Computed values

Task: estimate the DFT (r2SCAN) result for the point defect V_{Sc}× (site 2 of 3) in Sc5ZrIn4 (space group P4/mmm) (cell size N_atoms = 40).
Answer: average outward breathing displacement of the defect's nearest neighbours -0.078 angstrom and largest host-atom relaxation distance 0.122 angstrom

Q: What does DFT (r2SCAN) give for the point defect Ta_{Ir}× in TaIrCu4 (space group F-43m) (cell size N_atoms = 24)?
A: The average outward breathing displacement of the defect's nearest neighbours is 0.011 angstrom and the largest host-atom relaxation distance is 0.081 angstrom.

Q: What does DFT (r2SCAN) give for the point defect Vac_{Sc}× in scheelite-type ScVO4 (cell size N_atoms = 24)?
A: The average outward breathing displacement of the defect's nearest neighbours is 0.143 angstrom and the largest host-atom relaxation distance is 0.267 angstrom.

Q: What does DFT (r2SCAN) give for the point defect V_{Si}× (8-fold site) in Zr5Si4 (space group P63/mcm) (cell size N_atoms = 36)?
A: The average outward breathing displacement of the defect's nearest neighbours is -0.030 angstrom and the largest host-atom relaxation distance is 0.054 angstrom.

Task: estimate the DFT (r2SCAN) result for the point defect Sc_{Sn}× in Sc6Sn2O (space group P-3m1) (cell size N_atoms = 27).
Answer: average outward breathing displacement of the defect's nearest neighbours -0.013 angstrom and largest host-atom relaxation distance 0.073 angstrom

Q: What does DFT (r2SCAN) give for the point defect V_{Ba}× (10-fold site) in Ba2Cd2Sb3 (space group C2/m) (cell size N_atoms = 28)?
A: The average outward breathing displacement of the defect's nearest neighbours is -0.011 angstrom and the largest host-atom relaxation distance is 0.153 angstrom.

Task: estimate the DFT (r2SCAN) result for the point defect V_{Pd}× (next to 10 Au and 2 Pd) in Pd3Au7 (space group C2/m) (cell size N_atoms = 30).
Answer: average outward breathing displacement of the defect's nearest neighbours -0.032 angstrom and largest host-atom relaxation distance 0.053 angstrom

Task: estimate the DFT (r2SCAN) result for the point defect V_{Ge}× in HfFe2Ge (space group Fm-3m) (cell size N_atoms = 32) (remark: doubtful: the run may have ended in a false, metastable or unconverged electronic or spin state).
Answer: average outward breathing displacement of the defect's nearest neighbours -0.306 angstrom and largest host-atom relaxation distance 0.306 angstrom

Q: What does DFT (r2SCAN) give for the point defect Zn_{Ag}× in Au4AgZn2Al (space group R-3m) (cell size N_atoms = 32)?
A: The average outward breathing displacement of the defect's nearest neighbours is -0.027 angstrom and the largest host-atom relaxation distance is 0.104 angstrom.

Task: estimate the DFT (r2SCAN) result for the point defect As_{Zr}× in HfZrTi2As2 (space group I4mm) (cell size N_atoms = 30).
Answer: average outward breathing displacement of the defect's nearest neighbours 0.032 angstrom and largest host-atom relaxation distance 0.065 angstrom

Task: estimate the DFT (r2SCAN) result for a neutral Al-on-Mg antisite (site 2 of 2) in Mg3Pd12Al (space group P4/mmm) (32-atom cell).
Answer: average outward breathing displacement of the defect's nearest neighbours -0.032 angstrom and largest host-atom relaxation distance 0.056 angstrom

Q: What does DFT-PBEsol give for the point defect V_{Fe}× in FeCo3PtNi3 (space group R-3m) (cell size N_atoms = 32)?
A: The average outward breathing displacement of the defect's nearest neighbours is -0.021 angstrom and the largest host-atom relaxation distance is 0.026 angstrom.

Task: estimate the DFT (r2SCAN) result for a neutral Nb vacancy in SrNbO3 (space group I4/mcm) (30-atom cell).
Answer: average outward breathing displacement of the defect's nearest neighbours 0.116 angstrom and largest host-atom relaxation distance 0.581 angstrom

Task: estimate the DFT (r2SCAN) result for the point defect Fe_{Al}× in Zr6FeAl2 (space group P-62m) (cell size N_atoms = 27).
Answer: average outward breathing displacement of the defect's nearest neighbours -0.080 angstrom and largest host-atom relaxation distance 0.297 angstrom

Q: What does DFT (r2SCAN) give for the point defect V_{Cu}× (4-fold site) in La3Cu4P4 (space group Immm) (cell size N_atoms = 33)?
A: The average outward breathing displacement of the defect's nearest neighbours is 0.044 angstrom and the largest host-atom relaxation distance is 0.133 angstrom.

Task: estimate the DFT (r2SCAN) result for the point defect V_{Zr}× in ZrCuAl (space group P31m) (cell size N_atoms = 27).
Answer: average outward breathing displacement of the defect's nearest neighbours -0.008 angstrom and largest host-atom relaxation distance 0.109 angstrom